Within PET-MAD-S 1.6 (machine-learned potential), Ti4Ta3MoC6 [P1] is found to have a volume of 12 A^3/atom. MoPt5Cu4 [P4/mmm] was studied in r2SCAN, where its volume equals 14 A^3/atom.